Formula; Symmetry; Case; Method; Remark; Bulk modulus [GPa]
Ca1 Ga1 La1 Sn1; No. 38; -; PET-OMat-S (machine-learned potential); -; 45
Ag1 As1 Cu2 Te4; No. 121; -; PET-MAD-S 1.6 (machine-learned potential); -; 49
Co1 Cu1 Ti1 Zn1; No. 216; -; HSEsol; -; 148
Ag1 F5 Mg2; No. 63; -; PBE0-1/3; -; 74
Au1 Fe2 Zr3; No. 123; -; EAM (force field); -; 136
B1 In4 P5; No. 160; -; PET-OMAD-S (machine-learned potential); -; 71
In4 S3 Te1; No. 4; -; PET-MAD-S 1.6 (machine-learned potential); -; 26
Cd7 Ru3; No. 229; -; SevenNet-0 (machine-learned potential); -; 68
I1 In2 Li1 Se3; No. 8; -; PET-OMAD-S (machine-learned potential); -; 21
Al5 Ru1 Sc1; No. 123; -; HSE06; -; 108
Co3 Hf2 Si1; No. 194; -; PBEsol; -; 210
Ba1 P2 Ta1; No. 166; -; PBEsol; -; 93
Al3 Mo4; No. 69; -; MACE-MPA-0 (machine-learned potential); -; 210
Ru5 Si4 W1; No. 123; -; HSE06; -; 306
Ni7Pd2; P-31m; -; EAM (force field); -; 159
Au5 Ni1; No. 10; -; EAM (force field); -; 167
H6 Ir1 La1; No. 166; -; PBEsol; -; 75
Sc2FeGe4Sn2; I4/mmm; -; r2SCAN; -; 81
La1 Nb1 O6 Pb2; No. 12; -; PBEsol; -; 101
Cd1 Hg4 Se5; No. 82; -; PET-OMAD-S (machine-learned potential); -; 50
Au2 Ba1; No. 191; -; LDA; -; 60
Al1 Pt2 Ti1; No. 123; -; PBEsol; -; 212
Fe3 Ga1 In2; No. 123; -; PBEsol; -; 121
Au2 Cu3 Ga2 Ni1; No. 38; keeping the Au₂Cu₃NiSn₂ lattice; MACE-MPA-0 (machine-learned potential); -; 49
As2 Cu2 Ge1 Hf2 Si1; No. 115; -; PET-OMat-S (machine-learned potential); -; 121
Mo1 Pb1 Se4; No. 2; -; PET-OMat-S (machine-learned potential); doubtful: it relaxed to a cell whose proportions differ from the given one's by over 8%; 21
La3CuSnS7; P63; -; r2SCAN; -; 58
Al1 W5; No. 12; -; PBEsol; -; 273
Al1 O2 P1 Se2; No. 1; -; r2SCAN; -; 26
Na1 Sb1 Se2; No. 166; -; PET-OMat-S (machine-learned potential); -; 36
C1 Ga1 Nb2; No. 160; -; PET-OMAD-S (machine-learned potential); -; 171
Ag4 Cu4 Ir1; No. 139; -; PET-OMat-S (machine-learned potential); -; 129